Simulation summary

compound, system, functional, remark, result
Si(nPr)Cl3 adsorbed on bare Ru(0001), "non-dissociative adsorption, θ = 0.99 nm⁻²", r2SCAN+rVV10, "at best metastable, as a reacted form is lower in r2SCAN+rVV10", shortest bond from adsorbate Cl to surface Ru 2.60 Å; largest change in Si-Cl bond length on adsorption 0.031 Å; largest change in C-H bond length on adsorption 0.011 Å
cyclo[CH(SiCl2)CHCHCHCH] on Ru/Si-terminated CsCl-type RuSi(110), -, rev-vdW-DF2, -, shortest bond from adsorbate Cl to surface Ru 2.62 Å; shortest bond from adsorbate Si to surface Ru 2.36 Å; shortest bond from adsorbate Si to surface Si 2.81 Å; shortest bond from adsorbate C to surface Ru 2.27 Å; longest Cl-Si bond length within the adsorbate 2.20 Å; Si-C bond length within the adsorbate 1.94 Å